Simulation summary

r²SCAN predicts that tetragonal Mn6AlSi (P4/mmm, tetragonal) has a perceptual lightness L* of 77, a CIELAB a* of 0.00, a b* (CIELAB color) of 2 and a colour coordinate C* (CIELAB) of 2.